Simulation summary

At the HSE06@PBE level, ordered Ge1.5Si1.5N4 (Imm2) (uniaxially strained by -1.5% along [100]) shows a calculated band gap of 3.4 eV. According to DFT-PBE, ordered InGa0.5Al0.5S3 (Cm) has an electron effective mass m* of 0.45 m₀.